DFT results

Mg7Sr2As6 (R-3, No. 148) by r2SCAN meta-GGA => magnetic moment per atom 0.0 Bohr magnetons per atom
AuAcSb2 (P4/nmm, No. 129) by r²SCAN+rVV10 => magnetic moment per atom 0.0 Bohr magnetons per atom
RePTe (Pmn2_1, No. 31) by r²SCAN+rVV10 => magnetic moment per atom 0.0 Bohr magnetons per atom
NbBO4 (I4_1/amd, No. 141) by optB86b-vdW => magnetic moment per atom 0.0 Bohr magnetons per atom
Cu2LiNaTe2 (R3m, No. 160) by HSE06 hybrid DFT => magnetic moment per atom 0.0 Bohr magnetons per atom
In2ZnGeO6 (R3, No. 146) by HSE06 hybrid DFT => magnetic moment per atom 0.0 Bohr magnetons per atom
TaSn2YO6 (Fm-3m, No. 225) by r2SCAN meta-GGA => magnetic moment per atom 0.0 Bohr magnetons per atom
BePb3F8 (R3, No. 146) by r²SCAN+rVV10 => magnetic moment per atom 0.0 Bohr magnetons per atom
Pt2PbTe3 (P3m1, No. 156) by GGA-PBE => magnetic moment per atom 0.0 Bohr magnetons per atom
ScZn2 (P6/mmm) by r2SCAN meta-GGA => magnetic moment per atom 0.0 Bohr magnetons per atom
Sm3BO3S3 (P-1, No. 2) by r2SCAN meta-GGA (remark: 4f moments left out) => magnetic moment per atom 0.0 Bohr magnetons per atom
AlPO4 (Cmmm, No. 65) by HSE06 hybrid DFT => magnetic moment per atom 0.0 Bohr magnetons per atom